Calculated properties

We ran r2SCAN on Pt at the Au position in Y3Au2Al3 [P-62m] (25% Pt) and found that its density of states N(E) averaged over approximately EF ± 0.4 eV is 0.614 states/eV per atom.

We ran r2SCAN+SOC on the (001) surface plane of LaScIn [P4/nmm] (7.8 Å film) (remark: doubtful) and found that its density of states N(E) averaged over approximately EF ± 0.2 eV is 1.250 states/eV per atom.

When B at the Si position in Sr3Fe3Si2NbO14 [P321] (1 in 6) is calculated with PBEsol (remark: not the ground state), the total magnetic moment per cell is 44 μ_B and the maximum site-projected spin moment is 3.673 μ_B.

When BaBeAsH [P3m1] is calculated with DD-RSH-CAM, the computed bandgap is 2.2 eV.

We ran HSE06 on Ta at the Hf position in CuBiHfS4 [Imma] (1 in 4) and found that its computed largest spacing between adjacent energy levels near the Fermi level is 0.300 eV and its computed electronic gap between occupied and empty levels is 0.000 eV.

When Hf substituting for Zr in ZrNi2Si2 [I4/mmm] (1 in 5) is calculated with r2SCAN, the density of states N(E) averaged over approximately EF ± 0.4 eV is 0.573 states/eV per atom.

We ran optB86b-vdW on Pb at the Sb position in Nb3Sb2Te5 [I-43m] (1 in 8) (remark: doubtful: it includes the strain energy of another functional's geometry) and found that its substitution energy E_sub is 1.1 eV.

We ran r2SCAN+SOC on the (001) surface plane of BaPt4In6 [I-42m] (10.0 Å film) and found that its work function is 4.1 eV.

We ran B1WC on Cl at the B position (site 2 of 4) in beta-B3Si (1 in 48) and found that its computed electronic gap between occupied and empty levels is 0.951 eV.

When Pd2AgSn2 [P-3m1] is calculated with r2SCAN, the lattice parameter a is 4.561 Å, the c-axis length is 5.475 Å, the crystallographic density Dx is 9.394 g/cm3, the mean nearest-neighbour distance is 2.732 Å and the shortest nearest-neighbor distance is 2.714 Å.

When the (100) surface plane of MgLaY [I4mm] (7.5 Å film) is calculated with r2SCAN, the density of states N(E) averaged over approximately EF ± 0.2 eV is 1.193 states/eV per atom.

When Mg at the Ti position in TiIrCoSi [F-43m] (12.5% Mg) is calculated with r2SCAN (remark: not the ground state), the total magnetic moment per cell is 14 μ_B and the maximum site-projected spin moment is 1.552 μ_B.

When the neutral Al self-interstitial in BaCu2Al3 [P6/mmm] (36-atom cell) is calculated with PBEsol (remark: doubtful: a label or description may not fit the structure that was computed), the density of states N(E) averaged over approximately EF ± 0.4 eV is 0.354 states/eV per atom.

When a neutral S vacancy (next to 2 Cd and 4 Pb) in Pb6CdSnS8 [P2/m] (32-atom cell, from the pure elements) is calculated with r2SCAN+SOC (remark: doubtful: it includes the strain energy of another functional's geometry), the formation energy is 2.2 eV.

When SrRhZn [P4/nmm] is calculated with PBEsol, the ΔHf is -0.3 eV atom⁻¹.

When a neutral H interstitial in Ti3Cu2Al [P4/mmm] (24-atom cell) is calculated with PBEsol, the density of states N(E) averaged over approximately EF ± 0.4 eV is 0.983 states/eV per atom.

When the (100) surface plane of Fe7Ni3 [C2/m] (6.3 Å film) is calculated with r2SCAN (remark: doubtful), the spin polarisation in the vicinity of the Fermi level is -68.34 %.

We ran PET-OMAD-S (machine-learned potential) on Li at the Mg position in BaMg2Si2 [I4/mmm] (1 in 10) and found that its substitution energy E_sub is -0.1 eV.

We ran r2SCAN on Ni3AsS [Pmc2_1] and found that its density of states N(E) averaged over approximately EF ± 0.2 eV is 0.702 states/eV per atom.

When MnFe2Pt2Ni5 [P4/mmm] is calculated with PBEsol+DMFT, the largest lasting magnetic moment of any d shell in the paramagnetic regime is 3.326 μ_B and the largest instantaneous d-shell moment m_inst is 3.529 μ_B.

When the (010) surface plane of BaAu2SnS4 [I222] (11.5 Å film) is calculated with PBEsol, the ionization potential is 5.8 eV.

We ran optB88-vdW on the (10-10) surface plane of Zr3Ir2PdAl3 [P-62m] (12.3 Å film) and found that its density of states N(E) averaged over approximately EF ± 0.2 eV is 0.698 states/eV per atom.

We ran r2SCAN on Cu2I3 [Cc] and found that its density of states N(E) averaged over approximately EF ± 0.4 eV is 0.873 states/eV per atom.

When the (001) surface plane of CaPtGe [P2_13] (6.4 Å film) is calculated with r2SCAN, the density of states N(E) averaged over approximately EF ± 0.2 eV is 0.452 states/eV per atom.

We ran PBEsol on the (110) surface plane of V2Pd3 [I4/mmm] (5.7 Å film) and found that its work function is 4.7 eV.

We ran r2SCAN on Sc at the Nb position (6-fold site) in Nb3B2 [P4/mbm] (1 in 18) and found that its lattice parameter a is 6.222 Å, its c-axis length is 3.298 Å, its average nearest-neighbor distance at the 6-coordinate dopant site is 2.509 Å and its relative variation of the volume per atom is 0.627 %.

When an ultrathin sheet of TaCoTe5 [Cmcm] (1 layer) is calculated with HSE06 (remark: doubtful), the work function is 5.2 eV.

We ran PBEsol on a neutral O vacancy (site 2 of 3) in Hf3SnO8 [C2/m] (36-atom cell, from the pure elements) and found that its formation energy is 4.5 eV.

When Ag2Cu2Cd2SnGeSe8 [C2] is calculated with MACE-MPA-0 (machine-learned potential), the ΔHf is -0.3 eV atom⁻¹.

We ran AM05 on Cd at the Sc position in ScMnAsO [P4/nmm] (1 in 8) (remark: doubtful: it includes the strain energy of another functional's geometry) and found that its substitution energy E_sub is 4.8 eV.

When Si at the Sb position in Ti2Ni9Sb [P4/mmm] (1 in 4) is calculated with r2SCAN+SOC, the density of states N(E) averaged over approximately EF ± 0.4 eV is 0.441 states/eV per atom.

We ran DD-r2SCANH+SOC on the neutral Sn self-interstitial in SnZrGe2O7 [C2] (33-atom cell) and found that its computed largest spacing between adjacent energy levels near the Fermi level is 3.143 eV and its computed electronic gap between occupied and empty levels is 3.143 eV.